First-principles data

| crystal | space group | system | method | remark | result | expt. |
|---|---|---|---|---|---|---|
| FeSi-type chromium monosilicide | - | (001) surface, slab thickness = 6.8 Å | DFT-PBEsol | doubtful | E_vac − EF 4.45 eV | CrSi (P213): work function 3.47 eV (298 K) |
| β-germanium nitride | - | (0001) surface, slab thickness = 6.2 Å | DFT-PBE | - | calculated smallest valence-to-conduction band gap at the same k-point 1.013 eV | - |
| Mo6PtAl | Pm-3, No. 200 | neutral vacant platinum site, supercell of 32 atoms | DFT-PBE | - | avg. 1NN radial relaxation around the defect (+ outward, − inward) -0.059 angstrom; maximum atomic displacement in the host lattice 0.060 angstrom | - |
| Sc2InN3 | Immm | - | PET-MAD-S 1.6 (machine-learned potential) | - | formation enthalpy -1.45 eV per atom | - |
| InAl2Sb3 | P3m1, No. 156 | neutral indium-on-antimony antisite defect (next to 1 Al and 3 In), pure-element reservoirs, 24-atom supercell | MACE-MPA-0 (machine-learned potential) | - | energy of formation 1.11 eV | - |
| NbNiAl2 | I-4m2, No. 119 | tantalum substitutional on niobium, 11.1% Ta substitution | DFT-PBEsol | - | electronic DOS in a window of about ±0.4 eV centered on the Fermi energy 0.800 states/eV per atom | - |
| hcp cobalt | P63/mmc, No. 194 | (0001) surface, slab thickness = 7.9 Å | DFT-PBEsol | - | E_vac − EF 5.08 eV | work function 5.2 eV (single crystal, (0001) face, angle-resolved photoemission) |
| NbMoAs2 | P21/m, No. 11 | - | DFT-PBE | - | cell parameter a 6.124 angstrom; lattice parameter b 3.456 angstrom; cell parameter along the c axis 6.529 angstrom; theoretical density 8.140 g/cm^3; nearest-neighbor distance averaged over all atoms 2.555 angstrom; ∠(a, c) of the conventional cell 90.67 degrees | - |
| Na3LiI4 | P-43m, No. 215 | neutral copper interstitial defect, pure-element reservoirs, 32-atom supercell | PET-OMat-S (machine-learned potential) | - | energy of formation 1.88 eV | - |
| tetragonal silicon disulfide | I-42d, No. 122 | - | PBEsol0 | - | calculated largest Eg near the Fermi energy 4.841 eV; calculated electronic gap between occupied and empty levels 4.841 eV | - |
| zincblende gallium phosphide | F-43m, No. 216 | (110) surface, slab thickness = 9.7 Å | DFT-r2SCAN | - | calculated energy band gap 1.32 eV | bulk GaP (zincblende, F-43m): band gap 2.25 eV (indirect) |
| RuCoAl2 | P4/mmm, No. 123 | (110) surface, slab thickness = 6.2 Å | DFT-r2SCAN | doubtful: it includes the strain energy of another functional's geometry | surface energy per unit area 2.34 J/m2 | - |
| L12 LaPd3 | Pm-3m | - | DFT-r2SCAN | - | electronic DOS in a window of about ±0.2 eV centered on the Fermi energy 0.228 states/eV per atom; average vF 7.976 10⁵ m/s | - |
| In3Ga3As5Sb | P3m1, No. 156 | neutral vacant arsenic site (site 2 of 5), supercell of 48 atoms | r2SCAN+D4 | doubtful | cell spin magnetic moment 0.494 μB; largest local magnetic moment (spin contribution) 0.052 μB | - |
| In4GaAs5 | R3m, No. 160 | phosphorus substitutional on arsenic (site 3 of 5), substitution level 1/20 | PET-OMat-S (machine-learned potential) | - | ΔE_sub 0.13 eV | - |
| Ti2C | Fd-3m | neutral Ti vacancy, 24-atom cell | DFT-PBE | - | electronic DOS in a window of about ±0.4 eV centered on the Fermi energy 0.722 states/eV per atom | - |
| vacancy-ordered double perovskite cesium hexabromoplatinate | Fm-3m, No. 225 | (110) surface, slab thickness = 3.8 Å | DFT-r2SCAN | - | nearest-neighbor distance averaged over all atoms 2.742 angstrom; slab thickness d between the centres of the outermost atoms 3.564 angstrom; minimum nearest-neighbour distance 2.495 angstrom | - |
| tin ditelluride | I41/amd, No. 141 | neutral copper interstitial defect, 24-atom supercell, Sn-rich conditions | r2SCAN+SOC | doubtful: it includes the strain energy of another functional's geometry | energy of formation -0.14 eV | - |
| In4NPAs2 | P1, No. 1 | germanium substitutional on nitrogen, substitution level 1/4 | DFT (LDA) | doubtful: it includes the strain energy of another functional's geometry | ΔE_sub 0.36 eV | - |
| RhCo | P-6m2 | (11-20) surface, 8.0 Å film | DFT-PBE | - | calculated energy band gap 0.00 eV | - |
| Al5P4As | I-4, No. 82 | - | HSE06@PBE | - | calculated smallest valence-to-conduction band gap at the same k-point 2.657 eV | - |
| Re2MoO9 | Cmmm, No. 65 | - | MACE-MPA-0 (machine-learned potential) | - | V/N 15.3 Å^3/atom | - |
| Ag10SbPS8 | Cm, No. 8 | neutral copper interstitial defect, supercell of 40 atoms | DFT-r2SCAN | - | maximum atomic displacement in the host lattice 0.424 angstrom | - |
| Li2MnO2 | P-3m1 | (0001) surface, 5.2 Å film | DFT-PBEsol | doubtful | CBM depth below vacuum 1.45 eV | - |
| Ti2CrN3 | Immm, No. 71 | (001) surface, slab thickness = 17.5 Å | DFT-PBEsol | - | nearest-neighbor distance averaged over all atoms 2.035 angstrom; slab thickness d between the centres of the outermost atoms 16.08 angstrom; minimum nearest-neighbour distance 1.965 angstrom | - |
| Hf7TiC4N4 | Pmm2 | - | WC | - | electronic DOS in a window of about ±0.4 eV centered on the Fermi energy 0.191 states/eV per atom | - |
| Y2TaNbO8 | C2, No. 5 | neutral vacant yttrium site (site 2 of 2), supercell of 24 atoms | DFT-PBEsol | doubtful: the moment doesn't fit the electron count, so bands are partly filled on this k-mesh | cell spin magnetic moment 1.639 μB; largest local magnetic moment (spin contribution) 0.185 μB | - |
| TaTi2SnSe8 | P2/m, No. 10 | neutral lithium interstitial defect, pure-element reservoirs, 24-atom supercell | SevenNet-0 (machine-learned potential) | doubtful: it includes the strain energy of another functional's geometry | energy of formation -1.51 eV | - |
| MgCdHg3S5 | Imm2 | (100) surface, 8.3 Å film | DFT-PBEsol | - | IP 5.78 eV | - |
| TaNb3AsP3 | Cm | O substituting for P (site 3 of 3), 1 in 9 | SevenNet-0 (machine-learned potential) | - | ΔE_sub -0.24 eV | - |
| In5PAs4 | R3m | - | SevenNet-l3i5 (machine-learned potential) | - | GH 23.29 GPa; Young's modulus (Voigt–Reuss–Hill average) 60.45 GPa; single-crystal elastic constant C11 83.19 GPa; single-crystal elastic constant C12 34.54 GPa; single-crystal elastic constant C13 30.89 GPa; single-crystal elastic constant C33 88.94 GPa | - |
| Ni9Al2Ge | P-3m1, No. 164 | (0001) surface, slab thickness = 6.1 Å | DFT-PBEsol | - | surface energy per unit area 2.26 J/m2 | - |